DFT results

At the DFT (r2SCAN) level, the recoil ejection of TiF4 from the surface of initially bare TiN(100), then modified (N replaced by 3 F: 2.8 per nm²) (kick along the outward normal to the group TiF4 as a whole with ligands that it shared with its neighbours, which has 1 Ti-N and 4 F-Ti bonds to the surface and whose Ti lies 0.20 Å below the highest atom, 0.71 nm² cell at 0 K) shows an average QTAIM charge of the Ti atoms directly bonded to it before the impulse of 1.80 e.
According to hybrid DFT (HSE06), a Ga–Sb defect pair (Ga$_{\mathrm{Si}}$–Sb$_{\mathrm{Si}}$) in Si (lowest-energy structure taken separately for each charge) has a minimum principal component of the elastic dipole tensor for q = 0 (positive = expansive) of 8.5 eV, a middle principal value of the elastic dipole tensor P$_{ij}$ at q = 0 (positive = expands the crystal) of 9.1 eV and an elastic dipole tensor, max. principal value (q = 0, > 0 for expansion) of 9.1 eV.
According to DFT (r2SCAN), an As-on-N substitution in InN (charge state q = 0) has an on-site spring constant k$_{min}$ of arsenic in the most compliant direction of 14.4 eV/Å², an As self-force constant in the principal direction of intermediate stiffness of 14.5 eV/Å² and an As self-force constant along the stiffest principal axis of 14.5 eV/Å².
At the harmonic transition-state theory on rev-vdW-DF2 level, the reaction Ir(C2H4)(Cp)* → Ir(C2H4)* + (Cp)* on Ir(111) (remark: this method missed its lab check on barriers; an adsorbate's ring lies on the surface, and has nearly left its metal) shows a log10(k$_{1}$/s⁻¹), forward step, T = 200 °C of 9.5, a log10(k$_{1}$/s⁻¹), forward step, T = 300 °C of 10.2 and a log10(k$_{1}$/s⁻¹), forward step, T = 400 °C of 10.6.
At the rev-vdW-DF2 level, the reaction Ru(Me-amd)2(CO)2* + O* → Ru(Me-amd)2(CO)* + CO2* on Ru(0001) precovered with 7.5 O per nm² (1.59 nm² cell, Me-amd: N,N'-dimethylacetamidinate) (remark: the barrier may be far too high, as the path may not begin at the reactant's lowest pose; the barrier may be too low, as DFT didn't follow the whole path; DFT didn't follow the whole path) shows a Ru-C bond length in the transition state (breaking bond) of 2.55 angstrom, a C-O bond length in the transition state (forming bond) of 1.23 angstrom, an abs(ν$_{imag}$) at the TS, rigid slab of 191 cm^-1, a Bader charge on the adsorbate in the transition state (net) of -0.61 e and a ΔE$_{ZPE}$‡ for the forward reaction of 0.00 eV.
According to transition-state theory on r²SCAN+rVV10 with PBEsol's prefactor, a single S adatom on W(211) (remark: this method missed its lab check on barriers; the program warned about an electronic state; the slab's magnetism may be an artefact) has a single-path hopping rate in the most favorable direction at 25 °C of 6e+07 s⁻¹, a single-path hopping rate in the most favorable direction at 100 °C of 6.1e+08 s⁻¹, a single-path hopping rate in the most favorable direction at 250 °C of 8.7e+09 s⁻¹ and a single-path hopping rate in the most favorable direction at 400 °C of 3.8e+10 s⁻¹.
According to rev-vdW-DF2//r²SCAN+rVV10, the reaction YCl3(py)2* + 3 H* (on O) → Y vacancy holding 3 H + YCl3(py)2(g) (py = pyridine) at a top Y atom (originally bonded to 5 O) on adsorbate-free Y$_{2}$O$_{3}$(111) (bixbyite) (lateral cell area of 1.94 nm²) (remark: not checked against measurements; a state may be metastable) has an etch product desorption energy of 5.29 eV.
According to LAK on r²SCAN geometries, a Ga atom (bonded to 5 O; 2.50 Å from the defect) at two interstitial H from a split H2 (charge 0; as one H on metal and a hydroxyl; the metals nearest to either H are In at 1.7 Å, Ga at 2.5 Å, In at 2.7 Å, In at 2.8 Å and In at 3.0 Å) in amorphous indium gallium oxide with an atomic In:Ga ratio of 2:1 (remark: such values missed their lab check; a learned potential made the glass) has a ⁷¹Ga C_Q of 18.7 MHz.
According to HISS, N_i near the SiO$_{2}$/Si$_{3}$N$_{4}$ interface (in a-Si$_{3}$N$_{4}$, 5.9 Å from interface 1, bonded to 3 Si when q = +1 and to 3 Si when q = -1, E$_{F}$ − E$_{VBM}$(a-Si$_{3}$N$_{4}$) = 0, N$_{2}$ molecular reference) (remark: one site in one model; the defect moves or rebonds away from this site; not checked against measurements) has a formation energy, charge state +1 of 0.37 eV.
According to DFT (r2SCAN), N_O near the a-HfO$_{2}$/a-InGaZn$_{4}$O$_{7}$ interface (1.7 Å from interface 2 in a-HfO$_{2}$, coordinated by 3 Hf) (remark: one site in one model; includes a wider rearrangement of the stack; not converged with the cell's size; its depth differs with its charge; the same calculation in HSE06 missed its lab check) has a defect effective U parameter centered on charge state +3 of -1.17 eV, a defect effective U parameter centered on charge state +2 of -0.11 eV and a defect effective U parameter centered on charge state +1 of 0.64 eV.
According to PBEsol on rescaled r²SCAN geometries, a suspended 0.79 nm diameter [100]-oriented nanowire of RhSi (Pnma, no. 62) (longitudinal transport at 300 K, one 20-atom Rh$_{10}$Si$_{10}$ unit per period) (remark: not checked against measurements; partly reconstructed from the ideal cut; gapped, so only thermal carriers conduct and the value is very unsure) has a ballistic conductance G$_{b}$ of 0.191 G₀, a specific ballistic conductance G$_{b}$/A of 0.0303 ×10¹⁵ S/m², a ballistic conductance per area normalized to the bulk value of 0.253 and a conductivity relative to bulk at the same constant relaxation time of 0.191.
According to DFT (r2SCAN), a Zn atom (bonded to 4 O; 2.70 Å from the defect) at an O vacancy holding one H (charge -1; as H on metal; the missing O was bonded to 3 In; nearest metals In at 1.7 Å, In at 1.9 Å, In at 2.3 Å, Zn at 3.0 Å and In at 3.8 Å) in amorphous indium zinc oxide with an atomic In:Zn ratio of 5:1 (remark: not checked against measurements; a learned potential made the glass; it may ionize in a larger cell; metals trap two of the electrons, and in HSE06 such forms are almost never as stable as charge +1; without the cell's charged background, about 0.2 eV higher per unit of positive charge; with the core hole its sign may differ) has an initial-state ΔBE(Zn 1s) vs. the Zn mean in the defect-free film of 0.12 eV and a Zn 1s binding energy shift in the initial-state approximation, relative to the same atom without the defect of 0.02 eV.